First-principles data

r2SCAN meta-GGA predicts that a (221) slab of monoclinic Ta2Sc5N8 (C2/m) has a γ_surf of 1.30 J m-2.

the study of a defect in DD-RSH-CAM (with r²SCAN's lattice and size correction) predicts that a S vacancy in monoclinic In2CdLi4GeTe2S6 (P2) has a depth of the defect donor level below the conduction band edge (DD-RSH-CAM functional) of 1.66 eV and a deepest defect level from the nearest band edge (DD-RSH-CAM) of 1.17 eV.

r2SCAN meta-GGA gives rhombohedral SnGa3ZnNi3 (R-3m) a modulus of elasticity in shear of 52 GPa and a modulus of elasticity of 138 GPa.

r2SCAN meta-GGA predicts that the H interstitial in tetragonal Ni2CaAs2 (I4/mmm) has a binding energy of a single interstitial H atom of -0.73 eV, a ΔV_rel(H_i) of 4.2 Å3 and a net cell magnetic moment change ΔM for one added H atom of 0.00 μB.